Calculated properties

B3Al2P2Sb3 (R3m)
functional: PET-MAD-S 1.6 (machine-learned potential)
E_form: -0.09 eV/atom

Nb2Re3 (C2/m)
functional: rSCAN
remark: doubtful: it includes the strain energy of another functional's geometry
E_form: -0.13 eV/atom

Rh2ZnGe (Fm-3m)
functional: HSE06 hybrid DFT
remark: doubtful: it includes the strain energy of another functional's geometry
E_form: -0.71 eV/atom

MoIrAl (Imma)
functional: DFT (PBEsol)
E_form: -0.35 eV/atom

InGa5AlSb7 (R3m)
functional: DFT (PBEsol)
E_form: -0.10 eV/atom

AgBO2 (I-42d)
functional: r2SCAN meta-GGA
E_form: -1.55 eV/atom

Rb2K2BeAsP (R3m)
functional: r2SCAN meta-GGA
E_form: -0.53 eV/atom

Sn8SSe3Te4 (R-3m)
functional: HSE06 hybrid DFT
remark: doubtful: it includes the strain energy of another functional's geometry
E_form: -0.32 eV/atom

Mg4GeSe3S2 (Cm)
functional: DFT-LDA
remark: doubtful: it includes the strain energy of another functional's geometry
E_form: -1.16 eV/atom

Na2Ga2S3Se (C2)
functional: PET-OMAD-S (machine-learned potential)
E_form: -0.93 eV/atom

CdHg2SeTe2 (P3m1)
functional: PET-OMat-S (machine-learned potential)
E_form: -0.26 eV/atom

YSc2 (R-3m)
functional: optPBE-vdW
E_form: 0.04 eV/atom